{"compound": "HCOOH* → HCO* + OH* on Ir(211) precovered with 12.8 F atoms/nm²", "system": "in-plane cell area 1.09 nm²", "method": "harmonic transition-state theory on optB88-vdW//rev-vdW-DF2", "remark": "the same calculation in rev-vdW-DF2 missed its lab check on clean surfaces' barriers; the layer rearranges into a higher form than its reference, and a lower one may exist; the barrier may be too high, as the path starts above the reactants' lowest state", "log10 of the backward rate constant in site⁻¹ s⁻¹ at 300 °C and unit coverages": 5.4}
{"compound": "diamond cubic Si", "space_group": "Fd-3m, cubic", "system": "substitutional N atom adjacent to O at an interstitial site, overall spin moment 0 μB when the defect charge is +1, 1 μB when it is 0", "method": "DFT-HSE06", "remark": "such values missed their lab check", "relaxation energy in charge state +1, from the equilibrium geometry of charge state 0 [eV]": 0.29, "relaxation energy in charge state 0, from the equilibrium geometry of charge state +1 [eV]": 0.56}
{"compound": "a-InGaZnO4 (low density, 5.53 g/cc)", "system": "In atom (bonded to 5 O; 3.65 Å from the defect) at two interstitial H from a split H2 (charge 0; as one H on metal and a hydroxyl; the metals nearest to either H are Zn at 1.6 Å, Ga at 2.4 Å, Zn at 2.5 Å, Ga at 2.6 Å and Zn at 2.7 Å)", "method": "DFT-r2SCAN", "remark": "not checked against measurements; a learned potential made the glass; with the core hole its sign may differ", "initial-state In 1s core-level binding energy shift relative to the In average in the defect-free film [eV]": -0.16, "initial-state ΔBE(In 1s) vs. the same atom without the defect [eV]": -0.21}
{"compound": "bare monoclinic ZrO2(-111)", "system": "Br atom (bonded to O and Zr of the surface) of reacted Br2 (split into Br (on Zr) and Br (on O and Zr)), coverage 0.75 per nm²", "method": "r2SCAN ΔSCF on r2SCAN+rVV10 geometries", "remark": "not checked against measurements; other products may be lower", "initial-state (IS) contribution to the Br 3d5/2 core-electron binding energy (CEBE) shift from Br bound to another Br atom in gaseous Br2 [eV]": 0.33}
{"compound": "beta-Si3N4", "system": "Ta substitutional on Si", "method": "r2SCAN with HSE06 band edges", "remark": "spin-orbit coupling matters here, and is left out; less sure for a partly filled d or f shell; a charge may not be stable; an unsure finite-size correction; the carriers may be the host's own; the host's gap may be too narrow; this method missed its lab check", "(-3/-4) charge transition level above the VBM [eV]": 5.73, "(-3/-4) charge transition level below the CBM [eV]": 0.04}
{"compound": "dangling bond on a silicon atom with two Si and one O nearest neighbors, in the vicinity of the HfSiO4/Si(001) interface", "system": "0.7 Å into the Si from interface 1, the upper (001) face of Si against HfSiO4, total charge 0, reaction: Si• + HF → Si-F + H", "method": "HISS", "remark": "one path at one site in one model; the released atom ends up bonded, not free; not checked against measurements", "initial-state energy on the reaction path, measured from the bare neutral dangling bond and isolated HF [eV]": -0.16, "transition-state energy relative to the isolated neutral dangling bond and gas-phase HF [eV]": 1.01, "formation energy of the final state from the neutral dangling bond and gas-phase HF [eV]": -1.05}
{"compound": "amorphous In-Ga oxide (In:Ga = 1:1)", "system": "O atom (bonded to 1 In and 2 Ga; 2.25 Å from the defect) at interstitial H (charge -1; as a hydroxyl; nearest metals Ga at 2.6 Å, In at 2.6 Å, In at 2.6 Å, Ga at 3.1 Å and In at 3.2 Å)", "method": "DFT-r2SCAN", "remark": "not checked against measurements; a learned potential made the glass; it may ionize in a larger cell; metals trap two of the electrons, and in HSE06 such forms are almost never as stable as charge +1; includes a lasting rearrangement of the glass; without the cell's charged background, about 0.2 eV higher per unit of positive charge; with the core hole its sign may differ", "initial-state O 1s core-level binding energy shift relative to the O average in the defect-free film [eV]": 0.00, "initial-state ΔBE(O 1s) vs. the same atom without the defect [eV]": 0.13}
{"compound": "interstitial H near the interface of amorphous SiO2 on β-Ga2O3(-201)", "system": "0.1 Å into the β-Ga2O3 from interface 2, bonded to 1 O at charge +1, bonded to 1 Ga at charge -1", "method": "DFT-HSE06", "remark": "one site in one model; its depth differs with its charge", "integrated spin density in charge state -1 [μB]": 0.00, "nearest-neighbor distance of the H atom, to Ga, charge state -1 [Å]": 1.536, "IAO-based partial atomic charge on H at total charge -1 [e]": -0.12}
{"compound": "4H-SiC", "system": "Be substitutional on Si adjacent to H at an interstitial site, 4H polytype, charge -1, on the Si site with 4 C at 1.89 to 1.90 Å, atom: Be with 1 H at 1.57 Å and 3 C at 1.79 to 1.80 Å, part of the defect", "method": "r2SCAN ΔSCF", "remark": "such values missed their lab check, which had only other elements; functionals differ on Be's initial-state shifts", "initial-state Be 1s binding-energy shift with respect to the Be_Si defect with charge -2 [eV]": 0.75, "final-state contribution to the Be 1s core-level shift relative to Be on the Si site in charge state -2 [eV]": 0.22}
{"compound": "a-InGaO (In:Ga = 1:2)", "system": "In atom (bonded to 6 O at 2.10 to 2.33 Å), quenched, defect-free, sample ID 4", "method": "DFT-r2SCAN", "remark": "such values missed their lab check, which had only other elements; a learned potential made the glass", "¹¹⁵In nuclear quadrupole coupling constant (C_Q) [MHz]": -154, "electric-field-gradient (EFG) asymmetry η": 0.37}
{"compound": "Cu", "space_group": "Fm-3m, cubic", "system": "Pd impurity on the (111) surface, surface: unreconstructed (557), step type: A, terrace width: 12.4 Å, step length per Pd: 7.6 Å, substitution site: step-foot Cu (top layer)", "method": "DFT-PBEsol", "vertical position with respect to the bulk-terminated step edge (positive upward) [Å]": -1.94, "Δx from the unrelaxed step edge (+x towards the lower terrace) [Å]": 1.52, "closest Pd-Cu contact [Å]": 2.53}
{"compound": "the third transition state in the aqueous cleavage of the Ge-Ge bond of Ge(OH)3-GeH3 (a cluster model of germanium) by OH⁻ with N(CH3)4⁺", "system": "3 further explicit waters, etchant at 1 mol/L, its parts already together, associative path; at this point: H transfer", "method": "B3LYP-D4/C-PCM", "Ge–Ge(leaving group) distance [Å]": 4.170, "unsigned wavenumber of the imaginary mode [cm-1]": 1405}
{"compound": "vapor-phase conversion of MoF5 and SiH2Cl2 into MoHF4 and SiHCl2F by exchange of ligands", "method": "PW6B95-D3(BJ)//ωB97X-D3(BJ)", "remark": "not checked against measurements", "enthalpy of reaction at 298 K [kJ/mol]": -54.0}
{"compound": "AlCl3* + CuI* → AlCl3I* + Cu* on Al/Cu-terminated θ-CuAl2(101)", "method": "optB88-vdW//rev-vdW-DF2", "remark": "the same calculation in rev-vdW-DF2 missed its lab check; only an estimate, as no saddle converged; further bonds break past the saddle", "E_a relative to separately adsorbed reactants [eV]": 0.74}
{"compound": "a-GaZnO (Ga:Zn = 5:1)", "system": "Ga atom (bonded to 4 O; to 5 O without the defect; 2.34 Å from the defect) at an O vacancy with one H 2.8 Å away (charge -1; as H on metal; the missing O was bonded to 3 Ga; the metals nearest to the vacant site are Ga at 1.5 Å, Ga at 1.6 Å, Ga at 2.3 Å, Ga at 2.9 Å and Ga at 3.1 Å)", "method": "DFT-r2SCAN", "remark": "not checked against measurements; a learned potential made the glass; metals trap two of the electrons; without the cell's charged background, about 0.2 eV higher per unit of positive charge; with the core hole its sign may differ", "initial-state Ga 1s core-level binding energy shift relative to the Ga average in the defect-free film [eV]": 0.04, "initial-state ΔBE(Ga 1s) vs. the same atom without the defect [eV]": 0.18}
{"compound": "ZrHfO4", "space_group": "Pc, monoclinic", "system": "C substitutional on O adjacent to an Y substitutional on Zr, polar orthorhombic phase, Hf and Zr in alternate (001) planes, charge 0, spin 1/2, on the O site with 2 Hf and 1 Zr at a mean 2.11 Å, about C1 symmetry, nucleus: Hf with 6 O at 2.09 to 2.38 Å and 1 C at 2.21 Å, 2.21 Å from the atom with the most spin", "method": "r2SCAN on HSE06 geometries", "remark": "this charge is never the stable one; the isotropic part lacks core polarization", "isotropic hyperfine coupling constant of ¹⁷⁷Hf [MHz]": 74.8, "axial part (A∥ − A_iso)/2 of the ¹⁷⁷Hf hyperfine tensor [MHz]": 10.3}
{"compound": "ZrSiO4", "space_group": "I41/amd", "system": "La on Zr's site next to N on O's site, charge 0, spin 1, about Cs symmetry, nucleus: Zr with 7 O at 2.05 to 2.30 Å and 1 N at 2.29 Å, 2.29 Å from the atom with the most spin", "method": "DFT-HSE06", "remark": "the ground state is unsure; the isotropic part lacks core polarization", "b(⁹¹Zr) (axial hf coupling, A∥ = a + 2b) [MHz]": 0.58}
{"compound": "the reaction Mo(CH2CHCH2)Cp(CO)2* + O* → Mo(CH2CHCH2)Cp(CO)* + CO2* on Mo(110) precovered with 4.6 O per nm²", "system": "1.75 nm² cell", "method": "harmonic transition-state theory on optB88-vdW//rev-vdW-DF2", "remark": "the same calculation in rev-vdW-DF2 missed its lab check on clean surfaces' barriers; the barrier may be too high, as the path starts above the reactants' lowest state; may be too fast, as any rise to the separated fragments isn't counted", "200 °C forward rate constant per site at unit coverages, log10(k/s⁻¹)": -14.9, "300 °C forward rate constant per site at unit coverages, log10(k/s⁻¹)": -10.0, "400 °C forward rate constant per site at unit coverages, log10(k/s⁻¹)": -6.6}
{"compound": "the reaction Mo(NH3)P(PF3)* → Mo(NH3)(PF3)* + P* on Mo/N-terminated β-Mo2N(001)", "method": "harmonic transition-state theory on optB88-vdW//rev-vdW-DF2", "remark": "the same calculation in rev-vdW-DF2 missed its lab check on barriers", "log10 of the rate constant of the forward reaction in s⁻¹ at 200 °C": 5.4, "log10 of the rate constant of the forward reaction in s⁻¹ at 300 °C": 6.7, "log10 of the rate constant of the forward reaction in s⁻¹ at 400 °C": 7.6, "log10 of the backward rate constant in site⁻¹ s⁻¹ at 300 °C and unit coverages": 10.4}
{"compound": "Si dangling bond (backed by three O) with added Br near the interface of SiO2 on Si0.75Ge0.25(110) strained to Si", "system": "4.3 Å deep in a-SiO2, measured from interface 2", "method": "DFT-HSE06", "remark": "one site in one model; the site was built around H, so may be tight; a lower structure may be missing; not checked against measurements", "E_b(Br) at constant q = 0 (vs. free Br atom, E_b > 0 means bound) [eV]": 3.76, "energy gain upon attaching an isolated bromine atom with the electron chemical potential at the VBM of Si0.75Ge0.25 [eV]": 3.19, "bromine binding energy referenced to the isolated atom (Fermi energy at the center of the Si0.75Ge0.25 bandgap, positive if favorable) [eV]": 3.64, "BE w.r.t. free Br atom (positive = bound, E_F at Si0.75Ge0.25 CB edge) [eV]": 3.76}
{"compound": "Ti substituting for Al at the coincidence interface of Al-terminated θ-CuAl2(001) with two sheets of graphene", "system": "1.08 nm² per solute atom, 3:20 coincidence of surface unit cells, 15° in-plane rotation, strain in graphene of 3.5% and -0.4%", "method": "rev-vdW-DF2", "remark": "the same calculation in r2SCAN missed its lab check; an idealized interface, with no sites tried inside the graphene", "solute-induced change in the work of separation per solute atom in the Rice-Wang model, solute on the CuAl2 side after fracture (negative = embrittling) [eV]": -0.02}
{"compound": "monoclinic Hf0.5Zr0.5O2 (P21/c) alloyed with Ti at 12.5% of the metal sites", "system": "in-plane lattice fixed to the polar phase's (111) plane at -2% biaxial strain, most stable orientation of this phase, one Hf14Zr14Ti4O64 special quasirandom structure", "method": "r2SCAN+rVV10", "remark": "not checked against measurements; the monoclinic phase is strongly distorted", "shortest pseudocubic lattice parameter [Å]": 5.014, "pseudocubic lattice parameter b_pc, with a_pc ≤ b_pc ≤ c_pc [Å]": 5.118, "max(a_pc, b_pc, c_pc) [Å]": 5.330}
{"compound": "wurtzite GaN", "space_group": "P63mc", "system": "Cr on Ga's site, neutral, 3 unpaired electrons, 1e20 defects/cm³", "method": "PBEsol (partly with r2SCAN force constants) + T-matrix and Boltzmann transport", "remark": "the same calculation in r2SCAN missed its lab check; leaves out scattering by the defect's spin or reorientation; from a small supercell, whose images affect the defect strongly; the force constants are rough; sensitive to a small gap between the defect's levels", "mode-averaged phonon-defect scattering rate at ν = 1 THz [ns⁻¹]": 0.79, "mode-averaged phonon-defect scattering rate at ν = 1.5 THz [ns⁻¹]": 5.1, "mode-averaged phonon-defect scattering rate at ν = 2 THz [ns⁻¹]": 24, "mode-averaged phonon-defect scattering rate at ν = 3 THz [ns⁻¹]": 89, "mode-averaged phonon-defect scattering rate at ν = 4 THz [ns⁻¹]": 50, "mode-averaged phonon-defect scattering rate at ν = 6 THz [ns⁻¹]": 24}
{"compound": "reaction Rh(cod)(Cp)* → Rh(Cp)* + cod* on Rh(111) precovered with 7.6 CO per nm²", "system": "1.57 nm² cell, cod: 1,5-cyclooctadiene", "method": "harmonic transition-state theory on RPBE//rev-vdW-DF2", "remark": "the barrier may be too high, as the path starts above the reactants' lowest state; any barrier to entering the layer is left out; DFT didn't follow the whole path; may be too fast, as any rise to the separated fragments isn't counted", "log10 of the reactive uptake coefficient at 300 °C, excluding site blocking by the layer": -34.0}
{"compound": "MgO", "space_group": "Fm-3m, cubic", "system": "Fe substitutional on Mg, charge state +2, S = 2, approximate D4h symmetry", "method": "DD-PBE0 on HSE06 geometries", "N↑ − N↓ summed over all Fe atoms [electrons]": 3.76, "N↑ − N↓ summed over all Mg atoms [electrons]": 0.02, "N↑ − N↓ summed over all O atoms [electrons]": 0.21}
{"compound": "fluorinated monoclinic HfO2(-111), with 18.3 F per nm²", "system": "surface O atom (bonded to 2 Hf; 3.5 Å below the adsorbate-free surface's top heavy atom) beside intact adsorbed AlMe2(OiPr), coverage 0.76 per nm²", "method": "HSE06 ΔSCF on r2SCAN+rVV10 geometries", "remark": "its lab check passed, but had no case like this; the surface is metastable, as it has a lower form; a bond of the surface opens", "binding energy E_b of the oxygen 1s level with respect to the vacuum level of the surface without adsorbates (calibrated to one measured line) [eV]": 536.91, "O 1s binding energy shift relative to the substrate peak [eV]": -1.04}
{"compound": "Cu_Al substitutional defect at the Σ7 (321)[-111] symmetric tilt GB in RuAl (CsCl type)", "system": "solute on the Al site 1.3 Å away from the interface plane, boundary area of 1.00 nm² per solute atom", "method": "DFT-r2SCAN", "remark": "not checked against measurements", "energy of the segregated solute minus that of the solute on a substitutional site in bulk RuAl [eV]": -0.42}
{"compound": "AlTa2C", "space_group": "P63/mmc, hexagonal", "system": "Si at an interstitial site", "method": "DFT-r2SCAN", "remark": "not checked against measurements", "heat of solution of Si from bulk silicon [eV]": 2.02}
{"compound": "HfB2", "space_group": "P6/mmm, hexagonal", "system": "vacancy-mediated Si diffusion, substituting for Hf, as a complex with a vacant Hf site", "method": "PBEsol on r2SCAN geometries", "remark": "not checked against measurements; activation energies built on it missed their lab check", "activation energy for migration within the (001) plane [eV]": 4.88, "upper bound on the migration barrier for three-dimensional diffusion [eV]": 8.53, "energy of the highest solute–vacancy exchange transition state above the lowest-energy solute–vacancy pair [eV]": 4.88}
{"compound": "Si on C's site near the interface of nitrided SiO2 on the polar faces of 4H-SiC", "system": "0.7 Å into the 4H-SiC from interface 1, the Si face, (0001), of 4H-SiC against nitrided SiO2, at a site bonded to 4 Si", "method": "DFT-HSE06", "remark": "one site in one model; one charge is only metastable; includes a wider rearrangement of the stack; its rebonding leaves an atom further out short of a bond; not converged with the cell's size; this method missed its lab check; includes rebonding", "total mass-weighted displacement, +4/+2 [amu^½ Å]": 24.4}
{"compound": "clean (111) surface of platinum", "system": "Cl atom (bonded to Si, and to Pt of the surface) of intact adsorbed SiMe3Cl, θ = 0.94 nm⁻²", "method": "RPBE ΔSCF on r2SCAN+rVV10 geometries", "remark": "its lab check passed, but had no case like this; at best metastable, as a reacted form is lower", "Cl 2p3/2 core-level binding energy (CLBE, Fermi-level reference, aligned to one measured peak) [eV]": 198.94}
{"compound": "PbZr0.5Ti0.5O3(001) thin-film capacitor (polar tetragonal P4mm phase) with TiC(001) electrodes at zero bias (short circuit)", "system": "16 cation planes thick, ending in (Zr,Ti)O2 below and PbO above, ordered alloy, rock-salt TiC strained to fit the film, abrupt single-domain model, at the top electrode", "method": "PBEsol on r2SCAN+rVV10 geometries", "remark": "the same calculation in r2SCAN+rVV10 missed its lab check; the electrode is strained by up to 7.7%; carriers spilled into the film in r2SCAN+rVV10, so barriers and fields reflect a pinned band edge, not the interface; includes any change in the interface's bonding", "electron barrier change ΔΦ_n upon polarization switching (away from the electrode minus toward it) [eV]": 1.52}